Calculated properties

Formula	Symmetry	System	Functional	Remark	Result
MoN₂Zr	#164	-	WC	-	⟨vF⟩ 3.443 10⁵ m/s
AgNiPdSn	#156	-	revPBE	-	⟨vF⟩ 3.482 10⁵ m/s
NiAs-type CrSb	-	at 5 gigapascals	PBE	doubtful	⟨vF⟩ 4.256 10⁵ m/s
TmCd	Pm-3m	on the lattice of TmZn	PBEsol	-	⟨vF⟩ 0.879 10⁵ m/s; spin polarisation in the vicinity of the Fermi level -85.76 %; maximum spin magnetic moment on a single atom 1.308 μ_B
H₂V	#225	constrained to the TiH₂ lattice	r2SCAN	-	⟨vF⟩ 3.598 10⁵ m/s; spin polarisation in the vicinity of the Fermi level 27.48 %; maximum spin magnetic moment on a single atom 1.649 μ_B
AuHg₃	#221	-	PBEsol	doubtful	⟨vF⟩ 10.10 10⁵ m/s
Mo	#194	-	PBEsol	doubtful	⟨vF⟩ 5.138 10⁵ m/s
WC-type NV	#187	-	PBEsol	-	⟨vF⟩ 2.524 10⁵ m/s; total energy with respect to the NaCl-type structure -206.2 meV per atom